Computed values

With r2SCAN, we obtain for MnFe3Al8 (P42/mnm) a formation energy of -0.23 eV atom⁻¹.
Calculations on AlCo₅Ca₃Si₆ (Imm2) with r2SCAN yield an atomic volume of 15.3 Å3/atom.
With r²SCAN+rVV10, we obtain for HgCu₂Se₂ (P2₁/c) a crystal density of 7.77 g/cm³, a formation energy with respect to competing phases of 31 meV per atom and a cohesive energy of 3.03 eV atom⁻¹.
Calculations on Mo₃V₄O₁₉ (P2₁/m) (non-spin-polarized) with r²SCAN+rVV10 yield a crystal density of 3.74 g/cm³ and a cohesive energy of 5.81 eV atom⁻¹.
Calculations on the (110) SnCdBaTe₄ surface (Ama2) with r²SCAN+rVV10 yield a VBM depth below vacuum of 5.60 eV.
Calculations on Fe2Be15Al2 (R-3m) with r2SCAN yield a magnetization M of 0.00 Bohr magnetons per atom.
With r2SCAN, we obtain for the (0001) surface of CeY2Fe9 (R-3m) an E_surf of 1.59 J/m^2.
Calculations on TaHfCuTe₅ (C2/m) with r²SCAN+rVV10 yield a formation energy of -0.54 eV atom⁻¹.
With r²SCAN+rVV10, we obtain for AlRu₃Sb₄ (P4/nmm) (remark: the magnetic order is undecided) a max. atomic moment of 0.28 Bohr magnetons, a saturation magnetic polarisation Js of 0.00 T, an absolute DOS spin polarization at EF of 0.00 % and a FM stabilisation energy against the most favourable competing order of -1 meV per magnetic atom.
With PBEsol, we obtain for MgCoPt2 (P4/mmm) a shear modulus of 89 GPa and a Young's modulus E of 229 GPa.
With r2SCAN, we obtain for Ga₈PdMn₃ (P4/mmm) an atomic volume of 16.8 Å3/atom.
Calculations on MoS₂ (P6₃/mmc) with r²SCAN+D4 yield a crystal density of 4.48 g/cm³ and a formation energy with respect to competing phases of 21 meV per atom. Experiment gives it a density of 5060 kg/m³, or 5.06 g/cm³ (hexagonal, 298 K).
With r2SCAN, we obtain for PdNiSi (P6̄2m) a bulk modulus B0 of 205 GPa.
Calculations on Al₂Pd₂Ba (I4/mmm) with r2SCAN yield a shear modulus of 20 GPa and a Young's modulus E of 54 GPa.
Calculations on IrTi₃Sc₂O₁₂ (P2) with r²SCAN+U yield a max. atomic moment of 1.01 Bohr magnetons, a saturation magnetic polarisation Js of 0.00 T and a FM stabilisation energy against the most favourable competing order of -55 meV per magnetic atom.
With r2SCAN, we obtain for Cr₄Nb₂C₃ (C2/m) a magnetization M of 0.00 Bohr magnetons per atom.
With r2SCAN, we obtain for NbZrBaSe₅ (P6̄) a formation energy of -1.30 eV atom⁻¹.
With r2SCAN, we obtain for MoO (I41/amd) an atomic volume of 12.1 Å3/atom.
Calculations on Cu₂BaTe₂ (I4/mmm) with r²SCAN+rVV10 yield an atomic volume of 25.5 Å3/atom.
With r²SCAN+rVV10, we obtain for MgPNS₂ (P2₁/c) an atomic volume of 18.5 Å3/atom.
With r2SCAN, we obtain for Mo₂YN₃ (P3̄) a computed bandgap of 0.00 eV.
With r2SCAN, we obtain for the (202̄1) NdCaLiF₆ surface (P3) an E_surf of 0.77 J/m^2.
Calculations on BeAl2Ge2As4 (I41/amd) with r²SCAN+rVV10 yield an atomic volume of 21.6 Å3/atom.
With r2SCAN, we obtain for the (112̄0) VBN₂ surface (R3m) an E_surf of 2.19 J/m^2.